| Crystal | Space group | Functional | Remark | Electronic DOS in a window of about ±0.4 eV centered on the Fermi energy [states/eV per atom] |
|---|---|---|---|---|
| Sr5Bi3 | P63/mcm | HISS | doubtful: a missing or small moment may come from starting with too little spin, or none | 0.232 |
| Al9PtMo2 | #146 | SOGGA | - | 0.397 |